First-principles data

| crystal | case | theory | shortest bond from adsorbate Mo to surface Mo [Å] | d(Br_ads–Mo_surf), shortest [Å] | longest Mo-Br bond length in the adsorbate [Å] |
|---|---|---|---|---|---|
| MoBr4 adsorbed on Mo(110) with a precoverage of 7.1 CH3 nm⁻² | 1.12 nm² cell | rev-vdW-DF2 | 2.61 | 2.62 | 2.66 |